Computed values

## hydroxylated monoclinic HfO2(001), with 7.6 bridging OH per nm², N atom (in C6H16HfN2; bonded to 2 C and Hf) of the adsorbed product of the step O-H* + O-Hf(NEtMe)3* → (O)2Hf(NEtMe)2* + HNEtMe (earlier: Hf(NEtMe)4 binds at O-H and loses NEtMe as HNEtMe), coverage 0.95 per nm²
r2SCAN+rVV10 results
remark: the product may have lower forms
d(N–C): 1.45 angstrom
d(N–Hf): 2.04 angstrom
height relative to the topmost heavy atom of the surface before adsorption: 2.8 angstrom

## (101) surface of α-cristobalite SiO2 with a single-silanol density of 4.9 nm⁻², N atom (bonded to 2 C and Ga; accepting an H bond from O; one of 2 alike) of intact adsorbed Ga(NMe2)3, areal coverage of 0.61 per square nanometer
r2SCAN+rVV10 results
remark: at best metastable, as a reacted form is lower
d(N–C): 1.46 angstrom
d(N–Ga): 1.88 angstrom
H···A distance as acceptor A in O–H···A: 1.53 angstrom
height relative to the topmost heavy atom of the surface before adsorption: 1.8 angstrom